Calculated properties

## hydroxylated (-111) surface of monoclinic ZrO2, with 4.5 bridging OH groups per nm², reaction Hf(OtBu)4 → Hf(OtBu)3* + OtBu* (Hf(OtBu)4 = tetrakis(tert-butoxo)hafnium), 1.33 nm² supercell
optB88-vdW//r2SCAN+rVV10 results
remark: r2SCAN+rVV10 missed its lab check on barriers; a lower path may exist; crowded by its periodic images; the saddle may be that of another motion
transition-state energy (relative to the separated reactants): -1.60 eV

## aqueous cleavage of the Si-O bond of SiF-O at a corner of the cube Si8O12, whose other corners bear H (a cluster model of SiO2) by water, extra explicit H2O: 3, medium: pure water, mechanism: associative
ωB97M-V/C-PCM//B3LYP-D4 results
remark: this method missed its lab check
Gibbs energy barrier at 25 °C (largest rise from the reactants or any minimum reached first): 67.8 kJ/mol
log10 of the Eyring rate per bond in s⁻¹ (25 °C, in pure water): 0.9